[LDA] Zr₂TiVAs₂ (space group No. 71) (remark: doubtful: it includes the strain energy of another functional's geometry): energy of mixing from ZrTiAs and ZrVAs in the I4/mmm structure = -11.98 meV/atom